Simulation summary

According to vdW-DF2, ClF3 on an otherwise clean Al(111) surface (coverage 0.91 per nm², reacted: split into Cl (on Al) and 3 × F (on Al), 3 Cl-F bonds opened) (remark: the same calculation in r2SCAN+rVV10 missed its lab check; the slab relaxes otherwise than in r2SCAN+rVV10) has a reaction energy for chemisorption from the gas, with reaction at the surface (negative = exothermic) of -14.27 eV.